HSE06 (partly with r2SCAN force constants) + T-matrix and Boltzmann transport run on zinc-blende Ge0.5Si0.5 (F-43m), Fe_Si, ordered cell, 1 × 10²⁰ defects per cm³, each with charge -2 and 4 unpaired electrons, no phonon scattering by free carriers (remark: the same calculation in r2SCAN missed its lab check on dopants that give free carriers; leaves out scattering by the defect's spin or reorientation; the real, disordered material conducts heat much less well) finished: lattice thermal conductivity at 300 K with defect scattering from the mass difference only = 112 W/m-K, LTC at 300 K with the defect modelled solely by changes in interatomic force constants = 49.2 W/m-K
PBEsol (partly with r2SCAN force constants) + T-matrix and Boltzmann transport run on ZnTe, In_Zn, charge state +1, free-carrier scattering neglected (remark: the same calculation in r2SCAN missed its lab check on dopants that give free carriers; the defect's scattering is probably a little low; the change in the bonds probably reaches beyond the atoms calculated) finished: κ_ph (T = 300 K, n_def = 1 × 10¹⁷ cm⁻³) = 21.6 W/m-K, lattice thermal conductivity at 300 K for a defect concentration of 1 × 10¹⁸ cm⁻³ = 21.6 W/m-K, phononic thermal conductivity at 300 K with 1 × 10¹⁹ defects per cubic centimetre = 21.2 W/m-K, κ_ph (T = 300 K, N_def = 1 × 10²⁰ cm⁻³) = 18.1 W/m-K, lattice thermal conductivity (LTC) with 1 × 10^21 defects/cm^3 at T = 300 K = 9.44 W/m-K